DFT results

Formula  Symmetry  Method  Long-wavelength refractive index  ε$_{inf}$  Index of refraction n for 589 nm light  Double refraction at long wavelengths  Optical birefringence at 589 nm  V-number
Na$_{2}$CuMgBr$_{5}$  Cmc2$_{1}$  r2SCAN+rVV10 shifted to the HSE06 gap  1.82  3.31  1.85  0.004  0.006  32